## NbGa4O8 [C2/m, No. 12], (010) facet, GaO1.5 (out of NbGa4O8) termination above Ga3NbO6.5 (out of NbGa4O8) and NbGa4O8
r²SCAN results
onset of empty surface states below the bulk CB edge: 0.44 eV
directionally averaged tensile surface stress: 1.8 N/m

## Au3TaTe4 [P-43m], (110) surface, ending in half a plane of Au2Te2 over AuTaTe2
r2SCAN+rVV10 results
onset of empty surface states below the bulk CB edge: 0.26 eV
directionally averaged tensile surface stress: 0.3 N/m

## double perovskite MnCoNd2O6, (10-1) facet, O termination above O and O
r2SCAN+U results
remark: 4f levels left out
onset of empty surface states below the bulk CB edge: 0.62 eV
directionally averaged tensile surface stress: 1.2 N/m

## NiNd2BaO5 [Immm, No. 71], (100) facet, NiNd2BaO5 termination above NiNd2BaO5
r2SCAN+U results
remark: 4f levels left out
onset of empty surface states below the bulk CB edge: 0.12 eV
directionally averaged tensile surface stress: 1.4 N/m

## Sc2GeS4 [Pnma], (102) surface, ending in Ge over 2 S
r²SCAN results
onset of empty surface states below the bulk CB edge: 0.52 eV
directionally averaged tensile surface stress: 0.4 N/m

## hexagonal antiperovskite BiBa3N, (11-20) facet, Ba termination above BaBiN
r2SCAN+rVV10 results
onset of empty surface states below the bulk CB edge: 0.81 eV
directionally averaged tensile surface stress: -0.1 N/m